Calculated properties

DFT (r2SCAN) predicts that hexagonal strontium hexagallate (SrGa₁₂O₁₉) (P6₃mc, No. 186) has a mass per unit volume of 6.14 g cm⁻³, a formation energy ΔEcp relative to the most competing phases of -3 meV/atom and an energy of cohesion of 4.98 eV atom⁻¹.
r2SCAN+rVV10 predicts that Th2HfSe6 (P-31m) has a mass per unit volume of 6.74 g cm⁻³, a formation energy ΔEcp relative to the most competing phases of 128 meV/atom and an energy of cohesion of 5.70 eV atom⁻¹.
r2SCAN+rVV10 gives orthorhombic BaPbS₂ (Amm2, No. 38) a mass per unit volume of 5.75 g cm⁻³ and an energy of cohesion of 4.41 eV atom⁻¹.
DFT (r2SCAN) predicts that monoclinic Nd₂IrAg (P2₁/m, No. 11) has a mass per unit volume of 9.64 g cm⁻³, a formation energy ΔEcp relative to the most competing phases of -21 meV/atom and a D(EF) of 0.65 per eV per atom.
DFT (r2SCAN) predicts that orthorhombic BaCu₂O₄ (Cmmm, No. 65) has a mass per unit volume of 4.98 g cm⁻³, a formation energy ΔEcp relative to the most competing phases of -69 meV/atom and an energy of cohesion of 4.47 eV atom⁻¹.
r2SCANh gives BiCu15CdZn8Ge7S32 (P-4) a mass per unit volume of 4.52 g cm⁻³ and a formation energy ΔEcp relative to the most competing phases of 24 meV/atom.
r2SCAN+rVV10 gives tetragonal KRh₂Sb₂ (I4/mmm, No. 139) a mass per unit volume of 6.61 g cm⁻³, a formation energy ΔEcp relative to the most competing phases of -15 meV/atom, an energy of cohesion of 4.16 eV atom⁻¹ and a D(EF) of 0.34 per eV per atom.
DFT (r2SCAN) gives rhombohedral DyCuS₂ (R3̄m, No. 166) a mass per unit volume of 4.76 g cm⁻³ and a formation energy ΔEcp relative to the most competing phases of 99 meV/atom.
HSEsol gives triclinic GdCd₅AlSn₅Sb₃As₉ (P1, No. 1) a mass per unit volume of 5.81 g cm⁻³ and a formation energy ΔEcp relative to the most competing phases of 90 meV/atom.
DFT (r2SCAN) gives Ti3WC4 (P63/mmc) a mass per unit volume of 7.70 g cm⁻³, a formation energy ΔEcp relative to the most competing phases of 3 meV/atom, an energy of cohesion of 7.36 eV atom⁻¹ and a D(EF) of 0.06 per eV per atom.
DFT (r2SCAN) predicts that ScTi6Ru7 (R-3) has a mass per unit volume of 8.41 g cm⁻³, a formation energy ΔEcp relative to the most competing phases of 4 meV/atom, an energy of cohesion of 6.25 eV atom⁻¹ and a D(EF) of 0.23 per eV per atom.
r2SCAN+rVV10 predicts that tetragonal BaHgS₂ (I4/mcm, No. 140) has a mass per unit volume of 5.92 g cm⁻³, a formation energy ΔEcp relative to the most competing phases of 26 meV/atom and an energy of cohesion of 3.66 eV atom⁻¹. Experimentally, BaHgS2 (Pmc21) has a density of 5.92 g/cm³ (measured density).